Within HSE06, O on N's site in a stack of amorphous HfO2 between TiN(111) electrodes with 5.2 more O per nm² (1.1 Å inside the electrode from interface 1, at a site bonded to 6 Ti, 8.6×10¹³ per cm²) (remark: one site in one model; run without spin; not checked against measurements) is found to have an E_f(E_F,electrode) relative to molecular O₂ and molecular N₂ of -1.17 eV.
F_i in a supercell of m-ZrO₂(010) between TiN(001) electrode slabs (1.9 Å from the electrode's outer plane at interface 1, 9.2×10¹³ per cm²) was studied in HSE06 (remark: one site in one model; the defect moves or rebonds away from this site; not checked against measurements), where its formation energy with E_F at the electrode Fermi level, relative to F₂ molecules equals -4.92 eV.
Within LAK, O on N's site in a stack of orthorhombic Hf0.5Zr0.5O2 between TiN(111) electrodes with 5.6 more O per nm² (3.5 Å inside the electrode from interface 1, at a site bonded to 6 Ti, 6.3×10¹³ per cm²) (remark: one site in one model; not checked against measurements) is found to have an E_f(E_F,electrode) relative to molecular O₂ and molecular N₂ of -1.92 eV.